Simulation summary

At the r2SCAN+rVV10 level, Cu4(SO4)Se (P-1, no. 2) shows a mean atomic volume of 12.6 Å^3/atom.
According to r2SCAN+rVV10, GdBrCl (R3m, no. 160) (remark: the magnetic order is undecided) has a maximum on-site magnetic moment of 7.30 Bohr magnetons, a Js of 1.12 T and an E(lowest non-FM order) − E(FM) of 1 meV per magnetic atom.
According to r2SCAN meta-GGA, SrLa2NiTe5 (P4/nmm) has an E_form of -1.42 eV per atom.
According to r2SCAN meta-GGA, the lithium copper oxide Li2Cu2O3 (P2_1/m, no. 11) has a magnetic moment of 0.00 μB per atom.
At the r2SCAN+U+rVV10 level, Li7MgMn6S7Br7 (P3, no. 143) shows a maximum on-site magnetic moment of 4.30 Bohr magnetons, a Js of 0.00 T and an E(lowest non-FM order) − E(FM) of -59 meV per magnetic atom.
At the r2SCAN+rVV10 level, the yttrium aluminum selenide YAl3Se6 (P1, no. 1) shows an E_form of -1.28 eV per atom.
According to r2SCAN meta-GGA, the hafnium iridium boride HfIr3B2 (P6/mmm, no. 191) has an E_form of -0.59 eV per atom.
At the r2SCAN+rVV10 level, the (11-20) surface of MgZnScAlS5 (P3m1, no. 156) shows a surface energy per unit area of 0.78 J/m2.
According to r2SCAN+rVV10, CuTi2SbO6 (Cm, no. 8) has a density of 4.80 g/cm^3, an energy above the lowest-energy combination of other phases of 200 meV per atom and an atomisation energy per atom of 5.68 eV per atom.
According to r2SCAN meta-GGA, Mn4Ir3Ga intermetallic (I-4m2, no. 119) has a density of 12.93 g/cm^3, an energy above the lowest-energy combination of other phases of 72 meV per atom, an atomisation energy per atom of 5.02 eV per atom and a density of states at the Fermi energy of 0.38 per eV per atom.
At the r2SCAN meta-GGA level, the palladium tin fluoride PdSnF6 (R-3, no. 148) shows a theoretical bandgap of 2.14 eV.
According to r2SCAN+U, the copper nickel oxide Cu3NiO6 (C2/m, no. 12) has a density of 5.42 g/cm^3, an energy above the lowest-energy combination of other phases of 131 meV per atom and a density of states at the Fermi energy of 0.27 per eV per atom.